Calculated properties

Formula	System	Functional	d(Br–H) for the bond broken by the reaction [Å]	MBO(Br–H) for the bond broken during the reaction	Ru-Br internuclear distance for the bond formed in going from reactants to products [Å]	MBO of the Ru–Br bond that forms in the reaction	Ru-H internuclear distance for the bond formed in going from reactants to products [Å]	MBO of the Ru–H bond that forms in the reaction
pre-reaction complex of the gas-phase oxidative addition Ru(CO)3 + HBr → RuHBr(CO)3	multiplicity = 1	ωB97X-D3(BJ)	1.43	0.94	2.56	0.38	3.22	0.00